First-principles data

Compound & Symmetry & Theory & ρ [g/cm³] & Energy above the convex hull of competing phases [meV/atom] & Atomization energy per atom [eV per atom] \\
\hline
CsSrAsS$_4$ & #62 & r2SCAN+rVV10 & 3.44 & -49 & 3.83 \\